Calculated properties

| compound | space group | case | functional | remark | computed band-gap energy [eV] | expt. |
|---|---|---|---|---|---|---|
| Au5Ba | P6/mmm, no. 191 | (10-10) slab, 8.0 Å thick | HISS | - | 0.00 | bulk Au5Ba (P6/mmm): band gap = 0 eV (a metal, no gap) |
| AlCoNbLi | F-43m, no. 216 | - | revM11 | doubtful: the step to a band edge, which was taken from another method's bands, may not hold here | 5.49 | - |
| Al2ZnTi3 | P4/mmm, no. 123 | - | HSE06 hybrid DFT | - | 0.00 | - |
| scheelite-type lithium scandium tetrafluoride | - | (001) slab, 5.0 Å thick | DFT (PBEsol) | - | 6.81 | - |
| Al5GaLa2 | Amm2, no. 38 | (010) slab, 13.2 Å thick | HSEsol+SOC | - | 0.00 | - |
| MnAu3 | - | (100) film, about 8 Å thick, with Cu for the outermost Au | WC | - | 0.00 | - |
| SnSi3C | Imm2, no. 44 | (010) slab, 3.8 Å thick | r2SCAN+SOC | - | 0.00 | - |
| Sc3Cu | Pnma | (010) surface, 4.3 Å film | HISS | - | 0.00 | - |
| Ga2Ni4La3 | C2/m, no. 12 | - | DFT-LDA | - | 0.00 | - |
| Ga2PtY2 | - | (010)-cut slab, about 8 Å thick, orientation given in the ordered crystal's axes, with aluminum in place of the outermost gallium | r2SCAN meta-GGA | - | 0.00 | - |
| ZrGeSSe3 | P1, no. 1 | - | DFT-LDA | - | 0.00 | - |
| Rh3MoTi4 | P4/mmm, no. 123 | - | r2SCAN meta-GGA | - | 0.00 | - |